Calculated properties

| Crystal | Space group | System | Theory | Remark | Result |
|---|---|---|---|---|---|
| CdI2-type HfTe2 | - | tin at the tellurium position (Sn(Te)), 1/18 substitution | PET-OMat-S (machine-learned potential) | doubtful: it includes the strain energy of another functional's geometry | substitution energy 2.31 eV |
| Fe5Ga3 | Cmmm | - | DFT-PBEsol | - | density of states within about 0.4 eV of the Fermi level 0.865 states/eV per atom; spin polarisation near the Fermi level -55.80 %; largest spin moment on one atom 2.068 μB |